Calculated properties

| Compound | Symmetry | System | Functional | WF [eV] |
|---|---|---|---|---|
| Mo2NiB2 | Immm | (011) surface, no spin | DFT-PBEsol | 4.67 |
| ZrFeP(0 1 3) slab | Pnma | - | r2SCAN+rVV10 | 3.79 |
| CoNi2(0 1 5) slab | Immm | - | DFT-r2SCAN | 4.71 |
| Nb3V(1 1 0) slab | Fm-3m | - | DFT-r2SCAN | 4.51 |
| MgCu2-type BaPd2(1 1 1) slab | - | - | DFT-r2SCAN | 2.17 |
| B33 ZrNi(0 1 0) slab | - | no spin | r2SCAN+rVV10 | 3.72 |
| La2Co2Te(0001) slab | P6_3/mmc | - | DFT-r2SCAN | 4.84 |
| UMoSi(0 1 2) slab | Pnma | - | DFT-r2SCAN | 3.69 |
| Ti2Be2Ga(1 0 0) slab | P4/mbm | - | DFT-r2SCAN | 3.56 |
| Ti6Ga2C(10-10) slab | P-3m1 | - | DFT-r2SCAN | 4.21 |
| TiPt8(1 1 0) slab | I4/mmm | - | DFT-r2SCAN | 5.39 |
| Th5AsS4 | Immm | (010) surface | DFT-r2SCAN | 2.34 |
| Ti2Ir6B | Fm-3m | (111) surface | DFT-r2SCAN | 5.49 |
| Fe4Co5Ge | C2/m | (101) surface | DFT-r2SCAN | 4.85 |
| Nb2B3 | Cmcm | (010) surface | DFT-r2SCAN | 4.02 |
| CsCl-type NiBe(3 1 0) slab | - | no spin | DFT-r2SCAN | 4.38 |
| Y4TiN4(0001) slab | R-3m | - | DFT-r2SCAN | 4.28 |
| Pd5B(1 0 0) slab | P2_1/c | - | DFT-r2SCAN | 4.76 |
| ZrRu2(10-12) slab | P6_3/mmc | - | DFT-r2SCAN | 3.98 |
| B2 TmIr(1 1 0) slab | - | - | DFT-r2SCAN | 3.94 |
| GdPd2Al3(20-21) slab | P6/mmm | - | DFT-r2SCAN | 4.00 |
| perovskite-type ScRh3B(2 1 0) slab | - | - | DFT-r2SCAN | 4.12 |
| Cu4Se5S(1 0 0) slab | Pmmn | - | DFT-r2SCAN | 5.38 |
| Ca2NiRh3(10-11) slab | R-3m | no spin | DFT-r2SCAN | 2.65 |
| Sc2GeN(21-30) slab | P6_3/mmc | - | DFT-r2SCAN | 2.90 |
| ZrVW | Imma | (013) surface | DFT-r2SCAN | 3.83 |
| AgTe5(0 2 1) slab | Cmcm | - | DFT-r2SCAN | 4.72 |
| ZrAl2Si | I-4m2 | (112) surface | DFT-r2SCAN | 4.12 |
| Sc5Si3(11-22) slab | P6_3/mcm | - | DFT-PBEsol | 3.53 |
| LaPd2Ga3(11-21) slab | P6/mmm | - | DFT-PBEsol | 3.91 |
| Zr2Ga3(1 2 0) slab | Fdd2 | - | DFT-r2SCAN | 4.33 |
| La3B2N4(1 1 0) slab | Immm | - | DFT-r2SCAN | 2.18 |